Formula & Functional & Remark & Result \\
\hline
Al(111) (Fm-3m) grown on YbHg(110) (Pm-3m) & r²SCAN+rVV10 & - & work of separation 1.75 J/m^2; shortest film–substrate distance 2.72 Å; ΔΦ (Al relative to YbHg) 0.687 eV \\
Pd(111) on LiTaO3(10−10) (lithium niobate structure) & r²SCAN+rVV10 & this method failed a lab check: a work of adhesion's change between two substrates & work of separation 1.06 J/m^2; min(W_sep, 2γ_metal) 1.06 J/m^2; Young's contact angle 116 ° \\
IrO2(100) (P42/mnm) grown on HfN(100) (Fm-3m), coincidence cell 2 & r²SCAN+rVV10 & - & work of separation 4.41 J/m^2; shortest film–substrate distance 1.96 Å; ΔΦ (IrO2 relative to HfN) 3.85 eV \\
Fd-3m MgAl2O4(110) on Fm-3m GeTe(110), fit 2 & r²SCAN+rVV10 & - & work of separation 0.907 J/m^2; shortest film–substrate distance 1.87 Å; interfacial dipole energy 0.177 eV \\
ZrC(100) (Fm-3m) grown on PdTe(10-11) (P63/mmc), coincidence cell 3 & r²SCAN+rVV10 & - & work of separation 1.90 J/m^2; shortest film–substrate distance 2.05 Å; ΔΦ (ZrC relative to PdTe) -0.825 eV \\
YPt2(111) (Fd-3m) grown on K3Sb(0001) (P63/mmc) & r²SCAN+rVV10 & this method failed a lab check: work of separation & work of separation 1.01 J/m^2 \\
PdCoO2(01-12) (R-3m) grown on CaMg2N2(0001) (P-3m1) & r²SCAN+rVV10 & this method failed a lab check: work of separation & work of separation 1.50 J/m^2 \\
SrTiO3(100) (Pm-3m) grown on LiF(100) (Fm-3m) & r²SCAN+rVV10 & - & work of separation 1.34 J/m^2; shortest film–substrate distance 2.10 Å; interfacial dipole energy 0.541 eV \\
Pt3Si(10-1) (C2/m) grown on Cu2GeSe3(010) (Cc) & r²SCAN+rVV10 & this method failed a lab check: work of separation & work of separation 1.55 J/m^2 \\
CuS2(100) (Pa-3) grown on Ba2OTe(001) (P4/nmm) & r²SCAN+rVV10 & this method failed a lab check: work of separation & work of separation 0.410 J/m^2 \\
Al2O3(0001) (R-3c) grown on RbNdS2(10-14) (R-3m), coincidence cell 2 & r²SCAN+rVV10 & - & work of separation 1.46 J/m^2; shortest film–substrate distance 2.20 Å; interfacial dipole energy -0.354 eV \\
NaAlF4(010) (Cmcm) grown on MgTiO3(01-12) (R-3), coincidence cell 2 & r²SCAN+rVV10 & - & work of separation 0.693 J/m^2; shortest film–substrate distance 2.16 Å; interfacial dipole energy -1.11 eV \\